First-principles data

Q: What does GGA-PBEsol give for a neutral tungsten vacancy (site 1 of 5) in W₅MoIr₅Cu [#6] (24 atoms per supercell)?
A: The mean density of states in a window of roughly ±0.4 eV centred on E_F is 0.736 states/eV per atom.

Q: What does GGA-PBEsol give for AuCu3-type YbPd₃?
A: The mean density of states in a window of roughly ±0.4 eV centred on E_F is 4.607 states/eV per atom, the modulus of rigidity (Hill average) is 49.79 GPa, the E_VRH is 133.5 GPa, the C11 is 176.7 GPa, the C12 is 120.8 GPa and the C44 is 73.29 GPa.

Task: estimate the r2SCAN+rVV10 result for Fe₄Co₃Ni₃ [#6].
Answer: mean density of states in a window of roughly ±0.4 eV centred on E_F 0.807 states/eV per atom, near-E_F spin polarization -67.89 % and maximum atom-resolved spin moment 2.958 μ_B

Task: estimate the GGA-PBEsol result for P substituting for Cu in Ca2CuO3 [Immm] (1 in 5).
Answer: mean density of states in a window of roughly ±0.4 eV centred on E_F 0.126 states/eV per atom

Q: What does AM05 give for gallium incorporated on the silicon sublattice (site 3 of 5) in Ge₂Si₅C [#156] (Ga doping level: 20%)?
A: The mean density of states in a window of roughly ±0.4 eV centred on E_F is 0.159 states/eV per atom.

Q: What does PBEsol+SOC give for Br substituting for Te in Zr2BTe [P63/mmc] (25% Br)?
A: The mean density of states in a window of roughly ±0.4 eV centred on E_F is 0.421 states/eV per atom.

Task: estimate the DFT-LDA result for a neutral tin antisite on the silicon site in Zr₅Sn₃Si [#193] (36 atoms per supercell).
Answer: mean density of states in a window of roughly ±0.4 eV centred on E_F 0.599 states/eV per atom

Task: estimate the rMS-RPBEl result for Sc substituting for Hf in HfZrCr4 [F-43m] (1 in 4).
Answer: mean density of states in a window of roughly ±0.4 eV centred on E_F 0.859 states/eV per atom